DFT results

zinc monoxide, N-for-O substitution (N_O), q = +1, 2 unpaired spins by r²SCAN → distance from N to Zn (the nearest Zn) 1.95 Å, distance from N to Zn (the 2nd nearest Zn) 1.97 Å, distance from N to Zn (the 3rd nearest Zn) 1.98 Å, distance from N to Zn (the 4th nearest Zn) 1.99 Å